LAK ΔSCF on r2SCAN geometries predicts that an O atom (neighbours Ga at 1.90 Å (which has 4 O), Ga at 1.92 Å (4 O), Zn at 1.98 Å (4 O), In at 2.39 Å (6 O)) in InGaZnO4 (amorphous, quench rate = 3 K/ps) (pristine structure from quench run 8) (remark: not checked against measurements; a learned potential made the glass) has a core-level O 1s binding-energy shift (relative to its element's mean in the defect-free film) of 0.89 eV.